{"compound": "InGa2AlO6", "space_group": "R3", "method": "r2SCAN+rVV10", "enthalpy of mixing ΔH_mix from the R3 end members In3AlO6 and Ga3AlO6 [meV per atom]": 18.58}